DFT results

Calculations on gaseous [GaCl2(SMe)]2 with PBE0-D3(BJ) yield a dipole moment of 0.15 D, a HOMO energy of -8.40 eV, a calculated HOMO-LUMO gap of 6.93 eV, a zero-point energy of 225.1 kJ/mol, a standard entropy at 298 K of 562 J/(mol K) and a harmonic wavenumber of the strongest infrared band of 436 cm-1.

With r²SCAN+rVV10, we obtain for polar orthorhombic (Pca21) Hf0.5Zr0.5O2 with Gd on 12.5% of the cation sites and compensating vacancies on 3.12% of the O sites (stress-free, one quasi-random Hf14Zr14Gd4O62 cell, single domain, axis 1 the long one and 3 along the polarization as counted from fluorite) a clamped-ion piezoelectric constant e33 of 0.51 C/m², an internal-strain part of the piezoelectric constant e33 of -1.34 C/m² and a clamped-ion elastic constant C33 of 419 GPa.

With ωB97M-V/SMD//B3LYP-D4 with no outer waters, we obtain for [Si(C$_6$H$_4$O$_2$)$_2$(OH)]⁻ dissolved in water (trigonal bipyramidal, singlet, ligand bound by 4 phenolic O; ligand, in any protonation state: catecholate) a lowest Wiberg bond order from Si to the ligand's phenolic O of 0.53, a highest Wiberg bond order from Si to the ligand's phenolic O of 0.62 and a Wiberg bond order from Si to hydroxide of 0.71.

Calculations on oxygen vacancy in amorphous In$_2$O$_3$ (180-atom model no. 7) with HSE06 (relaxed in HSE06) + transition-state theory with r²SCAN prefactors (remark: a learned potential made the glass; not checked against measurements; corrected for the glass's own relaxation) yield a log10 of the defect's diffusivity in cm²/s (charge +2, at 100 °C) of -21.7, a log10 of the defect's diffusivity in cm²/s (charge +2, at 200 °C) of -17.1, a log10 of the defect's diffusivity in cm²/s (charge +2, at 300 °C) of -14.0 and a log10 of the defect's diffusivity in cm²/s (charge +2, at 400 °C) of -11.8.

Calculations on a Zn atom (neighbours O at 1.94, 2.01 and 2.14 Å; nearest metal Ga at 2.87 Å; 2.02 Å from the defect) with the most spin in its sphere at an O vacancy (charge +1; the missing O was bonded to 2 In and 2 Zn; nearest metals Zn at 2.0 Å, Zn at 2.0 Å, In at 2.5 Å, In at 2.7 Å and Zn at 2.8 Å) in amorphous In-Ga-Zn-O (In:Ga:Zn = 5:1:3) with r²SCAN (remark: a learned potential made the glass; it may ionize in a larger cell; this form is never the stable one in HSE06) yield a net s spin on the atom (in its PAW sphere) of 0.080 electrons, a net p spin on the atom (in its PAW sphere) of 0.050 electrons and a net d spin on the atom (in its PAW sphere) of -0.002 electrons.

With optB88-vdW//r²SCAN+rVV10, we obtain for bis(cyclopentadienyl)dihydridomolybdenum adsorbed on hydroxylated monoclinic ZrO$_2$($\bar{1}$11) facet bearing 4.5 bridging OH groups per square nanometer (cell footprint 1.33 nm²) (remark: not checked against measurements; includes a rearrangement of the surface) a molecular adsorption energy (negative if bound) of -1.06 eV.

Calculations on Ge–Si bond cleavage by aqueous HF$_2$⁻ in Ge(OSiH$_3$)(SiH$_3$)$_2$-SiH$_3$ (a cluster model of SiGe beneath its native oxide) (1 M etchant, 3 more waters treated explicitly, associative channel) with ωB97M-V/C-PCM//B3LYP-D4 (remark: this method missed its lab check; ωB97M-V's barriers for Ge and SiGe are far above those from measured etch rates) yield a Gibbs energy barrier at 25 °C (largest rise from the reactants or any minimum reached first) of 149.6 kJ/mol and a log10 of the Eyring rate per bond in s⁻¹ (25 °C, 1 mol/L of etchant) of -13.4.

With r²SCAN+rVV10, we obtain for a proton bound to O at the 180° domain wall on (11-20) in R3c LiNbO3 (Y wall, defect charge +1, fractional position (0.625, 0.875, 0.25) in the non-polar parent's rhombohedral cell, areal density one defect per 82 Å²) (remark: not checked against measurements) a barrier for the same area of wall without the defect of 0.212 eV.